{"formula": "4H-SiC", "case": "point defect F(C), 4H polytype, hexagonal (h) C site, neutral, 1 unpaired electron, F relaxed off the site", "xc": "HSE06 (partly with r2SCAN force constants) + T-matrix", "remark": "not checked against measurements; leaves out scattering by the defect's spin or reorientation; from a small supercell, whose images affect the defect strongly; rough, as a distortion around the defect is nearly unstable", "lowest phonon scattering resonance frequency (sharp or broad) from phase-shift analysis [THz]": 3.8}
{"formula": "diamond cubic Si", "sg": "Fd-3m", "case": "interstitial H, charge +1", "xc": "r2SCAN + T-matrix", "remark": "not checked against measurements; rough, as an atom is too loosely held to be harmonic", "lowest phonon scattering resonance frequency (sharp or broad) from phase-shift analysis [THz]": 3.0}
{"formula": "zinc-blende GaAs", "sg": "F-43m", "case": "interstitial Si, charge +2", "xc": "PBEsol (partly with r2SCAN force constants) + T-matrix", "remark": "not checked against measurements; the defect's scattering is probably a little low; a charged defect's resonance can depend on the cell's size; from a small supercell, whose images affect the defect strongly", "lowest phonon scattering resonance frequency (sharp or broad) from phase-shift analysis [THz]": 3.1}